DFT results

Crystal & Symmetry & Functional & Formation energy from the elements [eV per atom] \\
\hline
intermetallic ScPdAuAl & F-43m & r2SCAN meta-GGA & -0.84 \\